Calculated properties

| Formula | Symmetry | Case | Method | Remark | Result |
|---|---|---|---|---|---|
| gold (Au) | #225 | Si diffusion by exchange with a vacancy, on Au's site, paired with a vacancy of Au | r2SCAN meta-GGA | not checked against measurements | highest saddle-point energy for solute jumps, relative to the most stable solute–vacancy pair 0.03 eV |
| monoclinic HfO2 | P21/c | C on O's site next to Y on Hf's site, charge +2, spin 1/2, on the O site with 3 Hf at a mean 2.08 Å, about C1 symmetry, nucleus: Hf with 6 O at 2.03 to 2.28 Å and 1 C at 2.52 Å, 2.52 Å from the atom with the most spin | DD-PBE0 on HSE06 geometries | - | net spin within the atom's Voronoi cell 0.051 electrons |
| Ge(100)-(2×1), with one H on each dimer atom | - | recoil ejection of Ge from the surface, kick along the outward normal to the Ge atom, which has 4 Ge-Ge bonds to the surface and lies 2.72 Å below the highest atom, 1.28 nm² cell at 0 K, one trajectory after a recoil of 10.96 eV | r²SCAN molecular dynamics | - | normal kinetic energy of the Ge atom at 90.62 fs 3.10 eV; normal kinetic energy of the Ge atom at 108.22 fs 2.38 eV; normal kinetic energy of the Ge atom at 130.22 fs 1.69 eV; normal kinetic energy of the Ge atom at 154.42 fs 1.26 eV; normal kinetic energy of the Ge atom at 185.22 fs 0.85 eV; normal kinetic energy of the Ge atom at 222.62 fs 0.54 eV |
| SiCl4* on acac-precovered NiSi(111) (mixed Ni–Si termination, 1.9 acac ligands/nm²) | - | 1.54 nm² cell, acac: acetylacetonate | optB88-vdW//rev-vdW-DF2 | the same calculation in rev-vdW-DF2 missed its lab check on clean surfaces | energy of adsorption (negative = exothermic) -0.69 eV |
| HZO (HfZrO4) | #7 | C-Sr pair (C_O–Sr_Hf), polar orthorhombic phase, Hf and Zr in alternate (001) planes, charge -1, spin 1/2, on the O site with 2 Hf and 1 Zr at a mean 2.11 Å, about C1 symmetry, nucleus: O with 1 C at 1.45 Å, 2 Zr at 2.27 to 2.28 Å and 2 Hf at 2.28 to 2.60 Å, 1.45 Å from the atom with the most spin | r²SCAN on HSE06 geometries | in a test radical the isotropic part was over 25% off the all-electron value | ¹⁷O hyperfine coupling (A_xx + A_yy + A_zz)/3 -21.3 MHz; axial component of the ¹⁷O hyperfine tensor, (A∥ − A_iso)/2 -13.0 MHz |
| reaction Al(CH3)3I(a) + Cu(a) → Al(CH3)2I(a) + Cu(CH3)(a) on Al/Cu-terminated (001) η2-CuAl (axis setting b < c < a) | - | - | optB88-vdW//rev-vdW-DF2 | this method puts whole depositions too far uphill | reaction energy at infinite separation of the adsorbed species -0.75 eV |
| Ga-Zn-O in the amorphous phase (Ga:Zn at. ratio 5:1) | - | O atom (neighbours Ga at 1.94 Å (which has 4 O), Ga at 1.97 Å (5 O), Ga at 2.07 Å (5 O); 2.23 Å from the defect) at an O vacancy holding one H (charge +1; as H on metal; the missing O was bonded to 3 Ga; nearest metals Ga at 1.8 Å, Ga at 1.8 Å, Ga at 2.0 Å, Zn at 2.9 Å and Ga at 3.0 Å) | LAK on r²SCAN geometries | such values missed their lab check; a learned potential made the glass | ¹⁷O QCC (C_Q) 6.49 MHz; quadrupolar asymmetry 0.19 |
| IrAl3 | P63/mmc | Na3As-type structure, in tension along [2-1-10], other stresses relaxed | r2SCAN meta-GGA | this method missed its lab check; in r2SCAN an instability sets in before the peak | ideal tensile strength σ_ideal at the first Cauchy stress maximum 22.8 GPa; ratio of theoretical strength to Young's modulus (σ_th/E) 0.173 |
| perfect crystal of fluorite NiSi2 | - | pulled normal to (111) at 0 K with the lateral lattice held and no shear, in its smallest cell, which allows no slip, tension positive | r2SCAN meta-GGA | - | axial stress at an applied strain of 0% 0.0 GPa; axial stress at an applied strain of 3% 7.6 GPa; axial stress at an applied strain of 6% 13.0 GPa; axial stress at an applied strain of 9% 17.1 GPa; axial stress at an applied strain of 12% 20.4 GPa; axial stress at an applied strain of 15% 22.5 GPa |
| a-In–Ga–Zn–O with cation ratio In:Ga:Zn = 3:1:1 | - | In atom (bonded to 5 O; to 6 O without the defect; 2.94 Å from the defect) at an O vacancy holding two H (charge +2; as one H on metal and a hydroxyl; the missing O was bonded to 2 In and 1 Ga; nearest metals Ga at 1.7 Å, In at 2.3 Å, In at 2.9 Å, In at 3.3 Å and Zn at 3.4 Å) | r2SCAN meta-GGA | such values missed their lab check, which had only other elements; a learned potential made the glass; includes a lasting rearrangement of the glass; the sign means little, as η is near 1 | C_Q(¹¹⁵In) 184 MHz; quadrupolar asymmetry 0.93 |
| a-In–Ga–Zn–O with cation ratio In:Ga:Zn = 1:1:4 | - | In atom (with a share of the trapped electrons; neighbours O at 2.12, 2.19 and 2.23 Å; nearest metal Zn at 2.57 Å; 3.89 Å from the defect) at an O vacancy holding one H (charge -1; as H on metal; the missing O was bonded to 1 In and 3 Zn; nearest metals Zn at 1.7 Å, Zn at 1.9 Å, Zn at 2.0 Å, In at 2.4 Å and Zn at 3.6 Å) | r2SCAN meta-GGA | such values missed their lab check, which had only other elements; a learned potential made the glass; it may ionize in a larger cell; metals trap two of the electrons, and in HSE06 such forms are almost never as stable as charge +1; includes a lasting rearrangement of the glass; the sign means little, as η is near 1 | C_Q(¹¹⁵In) 222 MHz; quadrupolar asymmetry 0.97 |
| Ga-Zn-O in the amorphous phase (Ga:Zn at. ratio 1:5) | - | Zn atom (neighbours O at 1.89, 1.97 and 2.12 Å; H at 1.62 Å; nearest metal Zn at 2.77 Å; 1.62 Å from the defect) at interstitial H (charge -1; as H on metal; nearest metals Zn at 1.6 Å, Zn at 1.8 Å, Zn at 3.0 Å, Zn at 3.0 Å and Zn at 3.2 Å) | r²SCAN ΔSCF | not checked against measurements; a learned potential made the glass; usually not the lowest form at this charge; without the cell's charged background, about 0.2 eV higher per unit of positive charge | Zn 2p core-level shift (CLS) from the mean Zn binding energy in the pristine film -0.01 eV |
| β-Si3N4(0001) with 6.0 NH2 and 6.0 NH per nm² | - | C atom (in C12H29N3Ta; bonded to 2 H, N and C; one of 4 alike) of the adsorbed product of the step N-H* + Ta(NtBu)(NEt2)3 → N-Ta(NtBu)(NEt2)2* + HNEt2, coverage 0.67 per nm² | r²SCAN+rVV10 | the product may have lower forms | length of the C–H bond 1.10 angstrom; length of the C–N bond 1.46 angstrom; C-C bond distance 1.52 angstrom; height relative to the topmost heavy atom of the surface before adsorption 3.2 angstrom |
| polar Pca2₁ phase of ZrO2 with 6.25 cat.% Nd and compensating vacancies on 1.56% of O sites | - | clamped to the polar phase's (111) plane at +2% biaxial strain, in its own lowest orientation, one quasi-random Zr30Nd2O63 cell | r²SCAN+rVV10 | not checked against measurements | total energy difference with respect to the Pca2_1 ferroelectric film 0.0 meV per formula unit |
| tungsten disulphide (WS2) | - | W primary knock-on atom (PKA), 2H polytype, bonded to 6 S, 150-atom cell at 0 K, at r2SCAN+rVV10's lattice, kicked about 3° off [0001], 48° from pointing at a bonded neighbour, on a line that passes 0.2 Å from the S atom 4.7 Å ahead, one trajectory after a recoil of 15.7 eV | r2SCAN meta-GGA | not checked against measurements | highest potential energy of any trajectory frame, referenced to the ideal crystal 13.69 eV |
| AlN | P63mc | ordered alloy with B on 1 of 8 Al sites, wurtzite structure, neutral Al7BN8 cell of symmetry P3m1, in shear on (10-10) along [-12-10], other stresses relaxed | r2SCAN meta-GGA | the structure may change to another form before the highest stress | shear-induced dilatation at 16.5% shear strain 1.9 %; shear-induced dilatation at 20% shear strain 1.6 %; shear-induced dilatation at 23.5% shear strain 0.8 % |
| amorphous Na2Si2O5 network | - | reaction Na-O + H2 → Na-H + H-O of one molecule with one Na-O bond, at one 2.41 Å bond picked for a low transition state, with the attacked Na bonded to 4 O, and the leaving O to 1 Si and 4 Na at angles of 76°, 89°, 112° and 137° to the bond | r²SCAN on r²SCAN+rVV10 geometries | barely checked against measurements; a learned potential made the glass; other bonds change too; probably about 0.2 eV too low, to judge by coupled cluster on molecules; the search is unsure in glasses with a metal | E(TS) − E(free molecule) − E(empty glass) 1.54 eV |
| InAl3P4 | #215 | Ni-on-In substitution (Ni_In), an ordered alloy | HSE06 hybrid DFT | a charge may not be stable; this method missed its lab check | lowest stable net charge -2 e |
| monoclinic gallium(III) oxide | - | Mo-on-Ga substitution (Mo_Ga), on the Ga site with 4 O neighbours at a mean 1.84 Å, net spin 0 μB at charge +3 and 1 μB at charge +2, in a metastable form at charge +2 | DD-r²SCAN | such values missed their lab check | FWHM at 0 K of the luminescence from electron capture by a centre of charge +3 0.54 eV |
| amorphous GeS2 network | - | one CO2 molecule, at one cell's lowest site, centred 2.67 Å from the nearest atom of the undisturbed glass, closest contact O to Ge 2.52 Å, at rest | r²SCAN+rVV10 | a learned potential made the glass | net AIM charge on the molecule -0.05 e; r_max (longest bond in the molecule) 1.178 angstrom; maximum host-atom displacement 0.42 angstrom; glass deformation energy E_def 0.11 eV |
| reaction MoO(acac)2* → MoO(acac)* + acac* on Mo(111) | - | acac: acetylacetonate | r²SCAN+rVV10//rev-vdW-DF2 | this method puts whole depositions too far uphill | reaction energy at infinite separation of the adsorbed species -0.51 eV |
| RuAl | Pm-3m | F-O pair (F off-centre on a vacant Ru site and interstitial O), CsCl type structure, 108-site supercell, 2.90 Å apart, sharing no host neighbours, F beside 2 Al, O beside 2 Al | PBEsol on rescaled r²SCAN geometries | not checked against measurements; may include binding to the vacancy beside F | binding energy (positive for attraction) 1.152 eV |
| α-cristobalite SiO2(101) with 4.9 single silanols per nm² | - | reaction O-Sn(OMe)3* + H2O → O-Sn(OH)(OMe)2* + MeOH (co-reactant's ligand exchange; following O-H* + Sn(OMe)4 → O-Sn(OMe)3* + MeOH; the grafted Sn is bonded to one O and one OH of the surface), 1.63 nm² cell | HSE06-D3(BJ)//r²SCAN+rVV10 | - | theoretical thin-slab band gap including surface states before the reaction 5.06 eV; slab HOMO energy vs. vacuum before reaction -7.56 eV; pre-reaction slab LUMO (vs. vacuum) -2.49 eV; theoretical transition-state bandgap of the thin slab with surface states included 5.98 eV; theoretical thin-slab band gap including surface states after the reaction and removal of any gaseous product 5.64 eV; position of the slab's highest filled level on the vacuum scale following the reaction and release of any volatile product -8.11 eV |
| hydroxylated α-Al2O3(1-102), with 4.1 terminal OH and 4.1 bridging OH per nm² | - | C atom (bonded to 2 O and C, and to O of the surface) of intact adsorbed acetic acid, coverage 0.82 per nm² | r²SCAN+rVV10 | a bond of the surface opens | minimum C–O bond length 1.34 angstrom; d_max(C–O) 1.51 angstrom; C-C bond distance 1.52 angstrom; d(C–O_surf) 1.42 angstrom; height relative to the topmost heavy atom of the surface before adsorption -0.1 angstrom |
| bilayer of a-Al2O3 on top of a-In3GaZn2O8 | - | Al atom (bonded to 4 O at 1.78 to 1.89 Å; 1.9 Å from the defect's centre; 2.9 Å into the amorphous Al2O3 from the interface) at an O vacancy (charge 0; 3.3 Å into the amorphous Al2O3 from the interface) in a stack | r²SCAN ΔSCF on HSE06 geometries | atoms' shifts narrowly missed their lab check; one small model of the interface; the frozen core made Al's shifts 12% off in test molecules | Al 2p core-level shift relative to the same atom in the defect-free structure -0.62 eV |
| an O vacancy near the interface of Al2O3 on As-terminated GaAs(001) | - | 4.0 Å into the amorphous Al2O3 from interface 1, the upper As-terminated (001) face of GaAs against Al2O3, at a site bonded to 3 Al | HSE06 hybrid DFT | one site in one model | spin-only total magnetic moment of the supercell, charge state +1 1 μB; d_min(Al–Al) across the vacancy, q = +1 3.18 angstrom; largest local magnetic moment by Hirshfeld analysis, on Al, charge state +1 0.46 μB |
| Pd_i in a-SiCN:H ([H] = 39 at.%) | - | charge -1, Fermi level at mid-gap, mean over cells' lowest sites | PBEsol on r²SCAN geometries | not checked against measurements; the glass is a bond-switching model | incorporation energy with respect to bulk Pd 2.11 eV; formation energy with μ_Pd set to the energy of an isolated Pd atom -2.33 eV |
| amorphous In-Ga oxide (In:Ga = 2:1) | - | O atom (bonded to 3 In and 1 Ga; 2.91 Å from the defect) at interstitial H (charge -1; as H on metal; nearest metals Ga at 1.7 Å, In at 1.9 Å, Ga at 3.0 Å, In at 3.2 Å and In at 3.4 Å) | r2SCAN meta-GGA | such values missed their lab check; a learned potential made the glass; the structure isn't a minimum in HSE06; usually not the lowest form at this charge | ¹⁷O QCC (C_Q) -1.88 MHz; quadrupolar asymmetry 0.82 |
| aluminum arsenide (AlAs) | #216 | As primary knock-on atom (PKA), bonded to 4 Al, 144-atom cell at 0 K, kicked along [1 0.08 0.09], 55° from pointing at a bonded neighbour, on a line that passes 1.5 Å from the Al atom 4.5 Å ahead, one trajectory after a recoil of 14.3 eV | r²SCAN molecular dynamics | - | instantaneous KE of the primary recoil (t = 6.74 fs) 13.44 eV; instantaneous KE of the primary recoil (t = 8.65 fs) 12.95 eV; instantaneous KE of the primary recoil (t = 12.59 fs) 11.78 eV; instantaneous KE of the primary recoil (t = 18.9 fs) 9.92 eV; instantaneous KE of the primary recoil (t = 28.21 fs) 7.80 eV; instantaneous KE of the primary recoil (t = 41.62 fs) 5.65 eV |
| hydroxylated rutile SnO2 (110) surface with terminal and bridging OH densities of 4.7 and 4.7 nm⁻² respectively | - | reaction O-H* + InEt3 → O-InEt2* + C2H6 (first ligand exchange), 1.29 nm² cell | rev-vdW-DF2//r²SCAN+rVV10 | r2SCAN+rVV10 missed its lab check on barriers; a lower path may exist; charge probably enters the slab's conduction band, so it's sensitive to the k-mesh and method; other bonds change too; sensitive to the slab's thickness | energy barrier measured from the adsorbed state 0.41 eV; overall energy barrier including desorption (largest rise from any state to a later one) 0.41 eV |
| amorphous In-Ga oxide (In:Ga = 1:2) | - | O atom (bonded to 1 In and 2 Ga; 2.65 Å from the defect) at interstitial H (charge +1; as a hydroxyl; nearest metals Ga at 2.2 Å, Ga at 2.4 Å, Ga at 2.7 Å, Ga at 2.7 Å and Ga at 2.8 Å) | r2SCAN meta-GGA | such values missed their lab check; a learned potential made the glass; includes a lasting rearrangement of the glass | ¹⁷O QCC (C_Q) 5.68 MHz; quadrupolar asymmetry 0.23 |
| P21/c monoclinic phase of Hf0.5Zr0.5O2 with La dopants on 6.25% of cation sites and Ta co-dopants on 6.25% | - | clamped to the polar phase's (001) plane at 0% biaxial strain, in its own lowest orientation, one quasi-random Hf14Zr14La2Ta2O64 cell | r²SCAN+rVV10 | not checked against measurements | total energy difference with respect to the Pca2_1 ferroelectric film -15.1 meV per formula unit |